Calculated properties

## ordered NaIn0.5Ga0.5Se2 in #82
GGA-PBEsol results
electron effective mass: 0.20 m_e

## Ba3Sc4O9 in R-3m
GGA-PBEsol results
remark: doubtful
electron effective mass: 1.64 m_e